First-principles data

LAK ΔSCF on r2SCAN geometries run on monoclinic HfO2(010) between Pt(111) electrodes, Hf atom (bonded to 7 O at 2.00 to 2.27 Å; 5.2 Å into the monoclinic HfO2(010) from the electrode's outer plane) in a stack (remark: atoms' shifts narrowly missed their lab check; one small model of the interface; the shift's zero is unsure by a few tenths of an eV; the frozen core made Hf's shifts 21% too large in test molecules) finished: Hf 4f BE shift (reference: mean peak position in monoclinic HfO2(010), 3–5.5 Å from the metal) = -0.01 eV
PBEsol ΔSCF on r2SCAN geometries run on m-HfO2, pair made of the F interstitial and the F interstitial (F(i)–F(i)), charge -2, atom: Hf with 7 O at 2.05 to 2.30 Å and 1 F at 2.14 Å, 2.1 Å from the defect (remark: such values missed their lab check, which had only other elements; the frozen core may make Hf's shifts 10 to 20% too large) finished: Hf 4f BE shift vs. pristine crystal = -0.38 eV